Formula & Space group & Functional & Result \\
\hline
Ta$_{3}$W$_{3}$Si$_{2}$Ge & P-62m & r²SCAN & ρ$_{calc}$ 14.48 g/cm^3; nearest-neighbor distance averaged over all atoms 2.582 Å; lattice constant a 6.964 Å; c 3.340 Å; average bond length from Si to its 6 closest atoms 2.645 Å; average bond length from Ge to its 6 closest atoms 2.490 Å \\
Pb$_{6}$SeS$_{5}$ & P-62m & r²SCAN & ρ$_{calc}$ 7.470 g/cm^3; nearest-neighbor distance averaged over all atoms 3.007 Å; lattice constant a 7.185 Å; c 7.371 Å; average bond length from S to its 6 closest atoms 3.013 Å; average bond length from Se to its 6 closest atoms 3.071 Å \\
Zr$_{4}$Ti$_{7}$MnV$_{4}$ & I4mm & GGA-PBEsol & ρ$_{calc}$ 5.997 g/cm^3; nearest-neighbor distance averaged over all atoms 2.629 Å; lattice constant a 6.215 Å; c 13.75 Å; average bond length from Ti to its 13 closest atoms 2.917 Å; average bond length from Mn to its 13 closest atoms 2.817 Å \\
Cd$_{2}$MgZn$_{5}$Te$_{8}$ & Cm & HSE & ρ$_{calc}$ 5.337 g/cm^3; nearest-neighbor distance averaged over all atoms 2.689 Å; lattice constant a 12.57 Å; cell parameter along the b axis 8.876 Å; c 8.907 Å; β angle of the conventional unit cell 90.02 ° \\
Ti$_{4}$Nb$_{2}$Ni$_{9}$ & Cm & r²SCAN & ρ$_{calc}$ 7.819 g/cm^3; nearest-neighbor distance averaged over all atoms 2.485 Å; lattice constant a 8.292 Å; cell parameter along the b axis 10.90 Å; c 5.901 Å; β angle of the conventional unit cell 133.8 ° \\
Mg2AlGa3Te8 & C2 & HSE & ρ$_{calc}$ 4.735 g/cm^3; nearest-neighbor distance averaged over all atoms 2.659 Å; lattice constant a 8.795 Å; cell parameter along the b axis 11.84 Å; c 8.795 Å; β angle of the conventional unit cell 89.98 ° \\
Hf3V2W4 & Immm & r²SCAN & ρ$_{calc}$ 14.80 g/cm^3; nearest-neighbor distance averaged over all atoms 2.708 Å; lattice constant a 3.213 Å; cell parameter along the b axis 9.617 Å; c 9.970 Å; average bond length from Hf to its 14 closest atoms 3.033 Å \\
Cs$_{2}$Rb$_{2}$KNaAs$_{2}$ & P3m1 & HSE & ρ$_{calc}$ 3.294 g/cm^3; nearest-neighbor distance averaged over all atoms 3.528 Å; lattice constant a 5.722 Å; c 11.53 Å; average bond length from Rb to its 11 closest atoms 3.815 Å; average bond length from Cs to its 11 closest atoms 3.830 Å \\
MnReFe$_{4}$Al$_{6}$ & C2/m & GGA-PBEsol & ρ$_{calc}$ 7.075 g/cm^3; nearest-neighbor distance averaged over all atoms 2.472 Å; lattice constant a 8.245 Å; cell parameter along the b axis 5.788 Å; c 6.516 Å; β angle of the conventional unit cell 109.0 ° \\
Cd$_{5}$ZnS$_{4}$Te$_{2}$ & Pmm2 & HSE & ρ$_{calc}$ 5.090 g/cm^3; nearest-neighbor distance averaged over all atoms 2.551 Å; lattice constant a 4.252 Å; cell parameter along the b axis 12.87 Å; c 6.026 Å; average bond length from Te to its 4 closest atoms 2.754 Å \\
Mg$_{4}$Se$_{3}$S & Pm-3m & GGA-PBEsol & ρ$_{calc}$ 3.895 g/cm^3; nearest-neighbor distance averaged over all atoms 2.692 Å; lattice constant a 5.384 Å; average bond length from Se to its 6 closest atoms 2.692 Å; average bond length from S to its 6 closest atoms 2.692 Å \\
CaNi$_{2}$Pd$_{2}$Ga$_{6}$ & Amm2 & r²SCAN & ρ$_{calc}$ 7.558 g/cm^3; nearest-neighbor distance averaged over all atoms 2.525 Å; lattice constant a 3.906 Å; cell parameter along the b axis 7.140 Å; c 12.43 Å; average bond length from Pd to its 8 closest atoms 2.629 Å \\